First-principles data

formula  case  functional  remark  energy of the non-flat (heaped or upright) geometry referenced to the flat-lying geometry [eV]
Zn_4 cluster on monolayer MoTe$_2$  adsorbed without reacting with the surface  GGA-PBEsol  the same calculation in r2SCAN+rVV10 missed its lab check  0.01
Fe6 cluster on Mo(110)  adsorbed without reacting with the surface  RPBE  the same calculation in r2SCAN+rVV10 missed its lab check  1.04
Sb_4 on ML 1T-PtSe$_2$  adsorbed without reacting with the surface  rev-vdW-DF2  the same calculation in r2SCAN+rVV10 missed its lab check  -1.31
Mo_3 on clean hexagonal La$_2$O$_3$(0001)  adsorbed without reacting with the surface  r2SCAN+rVV10  this method missed its lab check  1.74